First-principles data

PBEsol predicts that the (010) surface of Zn5S4Se (Cm) (5.7 Å film) has an E_surf of 0.53 J/m².
PBE+D3(BJ) predicts that a sheet of InS (P63/mmc) (2 layers) has an ionisation energy of 6.12 eV.
Measurements on HfN (Fm-3m) find a work function of 3.7 eV. PBE predicts that hexagonal HfN (101̄0) (P6₃/mmc) (13.6 Å film) has a work function φ of 3.84 eV.
LDA predicts that cubic LiCd (110) (Fd3̄m) (9.2 Å film) has an E_surf of 0.89 J/m².
r2SCAN gives a Bi-for-Nb substitution (next to 6 S) in hexagonal NbSSe (P6̄m2) (1 in 8) a near-Fermi-level density of states (DOS, window half-width ≈ 0.4 eV) of 0.522 states/eV per atom.
SCAN gives rhombohedral ordered Cs₀.₅K₀.₅Br (112̄0) (R3̄m) (5.0 Å film) a theoretical minimum direct energy gap of 4.822 eV.
rVV10 predicts that a sheet of SnPtSe4 (P2/m) (4 layers) has a cleaving energy of 0.48 J/m².
WC predicts that orthorhombic CrWB₂ (Amm2) has a near-Fermi-level density of states (DOS, window half-width ≈ 0.2 eV) of 0.550 states/eV per atom and an average Fermi velocity of 4.294 10⁵ m/s.
HSE06 gives a two-dimensional (2D) nanosheet of rhombohedral Bi₂SeTe₂ (R3m) (1 layer) (remark: doubtful) an electron affinity (EA) of 4.66 eV.
PBE gives tetragonal ordered Sc₀.₅In₀.₅N (110) (P4/mmm) (11.4 Å film) (remark: doubtful: it includes the strain energy of another functional's geometry) an E_surf of 0.82 J/m².
SevenNet-0 (machine-learned potential) predicts that orthorhombic HfSn₃O₈ (Cmmm) has a ΔEf of -2.15 eV per atom.
LDA gives monoclinic TiAl₄ (100) (C2/m) (3.6 Å film) (remark: doubtful: it includes the strain energy of another functional's geometry) an E_surf of 1.68 J/m².
PET-MAD-S 1.6 (machine-learned potential) gives tetragonal KNa₃In₂Al₂ (P4̄m2) a compression modulus of 27 GPa.
PBE+D3(BJ) gives monoclinic ordered WS₁.₂₅Te₀.₇₅ (Cm) a cell parameter a of 26.51 Å, a lattice constant b of 3.280 Å, a c-axis length of 5.617 Å, a theoretical density of 8.814 g/cm³, a mean nearest-neighbour distance of 2.481 Å and a lattice angle β of the conventional cell of 99.50 °.
HSEsol predicts that a (112̄0) slab of akimotoite (MgSiO₃) (9.4 Å film) has an electron affinity (EA) of 2.39 eV.
MACE-MPA-0+D3(BJ) (machine-learned potential) gives a Bi-for-Cd substitution in defect chalcopyrite CdGa₂Se₄ (1 in 5) a substitutional energy of 1.23 eV.